Computed values

1. Ta2W2Mo2C3N3 [Imm2, #44]: r2SCAN meta-GGA E_form -0.63 eV atom⁻¹
2. beryllium hafnium molybdenum oxide BeHfMo3O8 [P63mc, #186], temperature: 300: Boltzmann equation in PET-MAD, on a structure that the potential relaxed and DFT didn't average phonon thermal conductivity at room temperature from Boltzmann transport with an ML potential 6.96 W/(m·K), κ_ph at room temperature along the most thermally conductive direction, from the BTE using a machine learning potential (MLP) 7.53 W/(m·K), lattice thermal conductivity along the least conductive direction at room temperature (BTE, machine-learned potential) 5.82 W/(m·K), anisotropy factor κ_lat(max)/κ_lat(min) at room temperature from the BTE with MLIP force constants 1.29, orientation-averaged phonon thermal conductivity at room temperature excluding phonon-isotope scattering (BTE with MLIP force constants) 7.07 W/(m·K), phonon ⟨Γ/ω⟩ at room temperature (MLIP, BTE) 1.24 %